Simulation summary

| Formula | Case | Theory | Remark | Reactant adsorption energy (negative if bound) [eV] | ΔE$_{rxn}$ (separated reactants → separated products) [eV] | E(adsorbed products before desorption) − E(separated reactants) [eV] | Energy cost of releasing the product molecule from the surface into the gas phase [eV] |
|---|---|---|---|---|---|---|---|
| low-cristobalite SiO$_2$(101) carrying 4.9 single (Q³) SiOH groups per 100 Å² | reaction O-H* + B(OMe)3 → O-B(OMe)2* + MeOH (first ligand exchange), 1.63 nm² cell | HSE06-D3(BJ)//r²SCAN+rVV10 | not checked against measurements | -0.94 | -0.45 | -0.74 | 0.30 |